| Crystal | Space group | Method | Result |
|---|---|---|---|
| Eu(OH)Br | C2/m, No. 12 | r²SCAN | maximum phonon frequency 3769 cm^-1; highest Γ-point LO phonon wavenumber 3769 cm^-1; mean phonon frequency 525 cm^-1; Debye temperature Θ_D based on the mean phonon frequency ⟨ω⟩ 1007 K; largest phonon band gap 3112 cm^-1; zero-point vibrational energy (ZPVE) 97.7 meV atom⁻¹ |
| AgIrS2 | P21/m | r²SCAN | maximum phonon frequency 427 cm^-1; mean phonon frequency 229 cm^-1; Debye temperature Θ_D based on the mean phonon frequency ⟨ω⟩ 439 K; largest phonon band gap 86 cm^-1; zero-point vibrational energy (ZPVE) 42.6 meV atom⁻¹; c_v at 298 K 0.242 J/(g K) |